First-principles data

compound  system  functional  remark  result
nonpolar o-phase (Pbcn) ZrO₂ (001) film with 6 layers of metal ions and vacuum on both sides  top and bottom surfaces each with 1 H₂O added per 28 Å², Miller indices of the 5.0 × 5.6 × 5.2 Å cell  LDA on r2SCAN+rVV10 geometries  not checked against measurements; the Pbcn crystal isn't quite a minimum; it may have no barrier to the lower form; sensitive to the arrangement of H; only metastable  magnitude of the difference between its faces' vacuum levels 0.00 eV
freestanding Hf₀.₅Zr₀.₅O₂ membrane with (010) faces and 6 cation layers, derived from the monoclinic P21/c polymorph  alternating Hf and Zr planes, 2 O replaced by NH per 27 Å² cell on each surface  r2SCAN+rVV10  not checked against measurements; sensitive to the arrangement of H  magnitude of the difference between its faces' vacuum levels 0.01 eV; change in ionisation energy from the bare film (from the bulk band edge, mean of both faces) -2.32 eV
substrate-free HfO₂ film with a thickness of 6 cation layers, cut parallel to the (010) plane of the polar Pca21 crystal  polar c axis, 2 NH substituting for O per face in a 26 Å² surface cell  PBEsol on r2SCAN+rVV10 geometries  not checked against measurements; sensitive to the arrangement of H  magnitude of the difference between its faces' vacuum levels 0.01 eV
a free-standing (100) film of 6 cation layers cut from rutile (P42/mnm) TiO2  2×2 cell, with 3 NH3 taken up on each face per 54 Å² cell  LDA on r2SCAN+rVV10 geometries  not checked against measurements; sensitive to the arrangement of H  magnitude of the difference between its faces' vacuum levels 0.01 eV